Simulation summary

r²SCAN+rVV10 gives a Cl atom (bonded to Al; accepting 2 H bonds from N) of intact adsorbed AlMe2Cl on β-Si<sub>3</sub>N<sub>4</sub>(10-10) (4.5 NH<sub>2</sub>/nm², 4.5 NH/nm²) (coverage 0.76 per nm²) an interatomic distance between bonded Cl and Al atoms of 2.22 Å, a smallest hydrogen–acceptor separation in hydrogen bonds donated to this atom by nitrogen of 2.36 Å and a Δz above the uppermost heavy atom of the adsorbate-free surface of 1.0 Å.